## Cs3NaCr2Br9 [No. 164]
r²SCAN+U+rVV10 results
Cr–Br nearest-neighbor distance: 2.53 Å
Na–Br nearest-neighbor distance: 2.85 Å
Cs–Br nearest-neighbor distance: 3.74 Å